First-principles data

Q: What does ωB97M-V//ωB97X-D3(BJ) give for gaseous OsI4 (name: osmium tetraiodide)?
A: The E_el(S = 2) − E_el(S = 0) is 0.22 eV and the S–T gap E_triplet − E_singlet (without ZPVE) is 0.29 eV.

Q: What does r²SCAN-D4//ωB97X-D3(BJ) give for gaseous FeBr2(CO)4 (name: dibromotetracarbonyliron)?
A: The E_el(S = 2) − E_el(S = 0) is 1.82 eV.